Cs2RbMg3H9 in R-3m was studied in DFT-PBEsol, where its lowest Γ-point phonon frequency excluding acoustic modes (imaginary reported as negative) equals 56.41 cm^-1.

Within hybrid DFT (HSE06), MnP-type WP in Pnma (+4.5% biaxial strain in the (001) plane) is found to have a lowest Γ-point phonon frequency excluding acoustic modes (imaginary reported as negative) of 122.7 cm^-1.

Within DFT (LDA), BiGeSbSe4 in R3m is found to have a lowest Γ-point phonon frequency excluding acoustic modes (imaginary reported as negative) of 47.11 cm^-1.

SbNS₂Cl₆ in No. 71 (at 0.5 GPa) was studied in PBEsol+D3, where its lowest Γ-point phonon frequency excluding acoustic modes (imaginary reported as negative) equals -25.11 cm^-1.